Simulation summary

MgTiAuZn (F4̄3m, #216); DFT (r2SCAN); real part ε_1 of the complex permittivity for 633 nm light: -1.8; imaginary part of the dielectric function at 633 nm: 16
K₂PdVSe₄ (Fddd, #70); r2SCAN+rVV10; real part ε_1 of the complex permittivity for 633 nm light: 6.5; imaginary part of the dielectric function at 633 nm: 6.6
BaMn₂Sn₂ (I4/mmm, #139); DFT (r2SCAN); real part ε_1 of the complex permittivity for 633 nm light: 6.2; imaginary part of the dielectric function at 633 nm: 20
La2PtGa8 (P4/mmm); DFT (r2SCAN); real part ε_1 of the complex permittivity for 633 nm light: -5.2; imaginary part of the dielectric function at 633 nm: 28
Ba5PbI4 (I4/m); r2SCAN+rVV10; real part ε_1 of the complex permittivity for 633 nm light: 1.3; imaginary part of the dielectric function at 633 nm: 5.1
Fr₂Rh₃O₄ (Fmmm, #69); DFT (r2SCAN); real part ε_1 of the complex permittivity for 633 nm light: 0.46; imaginary part of the dielectric function at 633 nm: 2.2
Sr₂Mg₁₇ (R3̄m, #166); DFT (r2SCAN); real part ε_1 of the complex permittivity for 633 nm light: -24; imaginary part of the dielectric function at 633 nm: 16
Y₆CTe₃S₂ (C2/m, #12); DFT (r2SCAN); real part ε_1 of the complex permittivity for 633 nm light: 7.2; imaginary part of the dielectric function at 633 nm: 7.7
Na₂Mg₂F₇ (Fd3̄m, #227); DFT (r2SCAN); real part ε_1 of the complex permittivity for 633 nm light: 1.0; imaginary part of the dielectric function at 633 nm: 0.15
HfRh₆As₄ (P6̄m2, #187); DFT (r2SCAN); real part ε_1 of the complex permittivity for 633 nm light: 12; imaginary part of the dielectric function at 633 nm: 20
YPt₄Ga (Cmcm, #63); DFT (r2SCAN); real part ε_1 of the complex permittivity for 633 nm light: -3.0; imaginary part of the dielectric function at 633 nm: 28
SrScCu2 (P4/mmm); DFT (r2SCAN); real part ε_1 of the complex permittivity for 633 nm light: -0.14; imaginary part of the dielectric function at 633 nm: 10
MgCuAu2 (P4/mmm); DFT (r2SCAN); real part ε_1 of the complex permittivity for 633 nm light: -11; imaginary part of the dielectric function at 633 nm: 7.6
Ca₅Au₃ (I4/mcm, #140); DFT (r2SCAN); real part ε_1 of the complex permittivity for 633 nm light: -12; imaginary part of the dielectric function at 633 nm: 11
YNi6Si4 (P-6m2); DFT (r2SCAN); real part ε_1 of the complex permittivity for 633 nm light: 2.2; imaginary part of the dielectric function at 633 nm: 18
Hf₂RhGe (P2₁/m, #11); DFT (r2SCAN); real part ε_1 of the complex permittivity for 633 nm light: 2.6; imaginary part of the dielectric function at 633 nm: 18
BaBiSb (P2₁/m, #11); r2SCAN+rVV10; real part ε_1 of the complex permittivity for 633 nm light: 9.0; imaginary part of the dielectric function at 633 nm: 18
MoRhPd₂ (R3m, #160); DFT (r2SCAN); real part ε_1 of the complex permittivity for 633 nm light: -16; imaginary part of the dielectric function at 633 nm: 34
AgBiTeO₆ (P3̄1c, #163); DFT (r2SCAN); real part ε_1 of the complex permittivity for 633 nm light: 3.1; imaginary part of the dielectric function at 633 nm: 1.5
Sc2NiZn3 (R-3m); DFT (r2SCAN); real part ε_1 of the complex permittivity for 633 nm light: -4.6; imaginary part of the dielectric function at 633 nm: 17
Y2InSi2 (Pbam); DFT (r2SCAN); real part ε_1 of the complex permittivity for 633 nm light: 2.1; imaginary part of the dielectric function at 633 nm: 25
PdPtGe₂ (Pmc2₁, #26); DFT (r2SCAN); real part ε_1 of the complex permittivity for 633 nm light: 5.1; imaginary part of the dielectric function at 633 nm: 22
TiRuIr₂ (P4/mmm, #123); DFT (r2SCAN); real part ε_1 of the complex permittivity for 633 nm light: 10; imaginary part of the dielectric function at 633 nm: 32
Pt₆Ag₅ (C2/m, #12); DFT (r2SCAN); real part ε_1 of the complex permittivity for 633 nm light: -13; imaginary part of the dielectric function at 633 nm: 20
SrAg₅Al₂ (Immm, #71); DFT (r2SCAN); real part ε_1 of the complex permittivity for 633 nm light: -18; imaginary part of the dielectric function at 633 nm: 9.2
Ba₂AgZn₄Ga₃ (P4̄m2, #115); DFT (r2SCAN); real part ε_1 of the complex permittivity for 633 nm light: -6.2; imaginary part of the dielectric function at 633 nm: 21
MgZnAl₂ (I4̄m2, #119); DFT (r2SCAN); real part ε_1 of the complex permittivity for 633 nm light: -41; imaginary part of the dielectric function at 633 nm: 37
Sc₃PtAl₃Ge₂ (P6̄2m, #189); DFT (r2SCAN); real part ε_1 of the complex permittivity for 633 nm light: 11; imaginary part of the dielectric function at 633 nm: 21
La₂Rh₃Ir₃B₄ (P2/m, #10); DFT (r2SCAN); real part ε_1 of the complex permittivity for 633 nm light: -1.0; imaginary part of the dielectric function at 633 nm: 21
PrPdPb (P6̄2m, #189); DFT (r2SCAN); real part ε_1 of the complex permittivity for 633 nm light: -0.78; imaginary part of the dielectric function at 633 nm: 20
ZrNiGa₅ (P4/mmm, #123); DFT (r2SCAN); real part ε_1 of the complex permittivity for 633 nm light: -1.7; imaginary part of the dielectric function at 633 nm: 25
YWB₃ (P2₁/m, #11); DFT (r2SCAN); real part ε_1 of the complex permittivity for 633 nm light: 2.1; imaginary part of the dielectric function at 633 nm: 17